DFT results

formula, space group, system, functional, remark, orientationally averaged effective hole mass (harmonic average) [m0]
ilmenite-type NaBiO3, -, -, PBE+D3, doubtful, 4.842
Y2CaSe4, Fd-3m, -, r2SCAN, -, 0.739
ordered In0.5GaAl0.5O3, R3, +1.5% [1-100] uniaxial strain, PBEsol, doubtful, 2.078
ordered Al0.75Ga0.25Sb0.5As0.5, Fmm2, -, r2SCAN+rVV10, -, 0.170
ordered Cd0.25Zn0.75S0.75Te0.125Se0.125, Pm, (100) in-plane biaxial strain of +2%, LDA, -, 0.264
wurtzite-derived MgGeN2, -, (001) in-plane biaxial strain of -0.75%, TPSS, -, 0.566
SnO, -, sheet, LDA, -, 4.607
Ti2SiGeN4O2, P1, +0.5% biaxial strain in the (001) plane, r2SCAN+rVV10, doubtful, 1.788